Computed values

[DFT (PBEsol)] BaLaNiSbO6 (Cm): avg. NN distance at the Sb site (6 neighbors) = 2.005 Å
[r2SCAN+rVV10] SbI₃ (No. 12): avg. NN distance at the Sb site (6 neighbors) = 3.030 Å
[hybrid DFT (HSE06)] Li₅SbO₅ (No. 12): avg. NN distance at the Sb site (6 neighbors) = 1.978 Å
[rev-vdW-DF2] AlSbSe₄ (No. 10): avg. NN distance at the Sb site (6 neighbors) = 2.730 Å
[DFT (PBEsol)] Bi₄Sb₃Se (No. 6): avg. NN distance at the Sb site (6 neighbors) = 3.136 Å
[DFT (r2SCAN)] ordered K₀.₅Rb₀.₅CdSbCl₆ (No. 5): avg. NN distance at the Sb site (6 neighbors) = 2.669 Å
[r2SCAN+D3(BJ)] Te₂SbAsCl₂ (No. 8): avg. NN distance at the Sb site (6 neighbors) = 2.893 Å
[DFT (r2SCAN)] Y₄AsSb₂Se (No. 10): avg. NN distance at the Sb site (6 neighbors) = 3.051 Å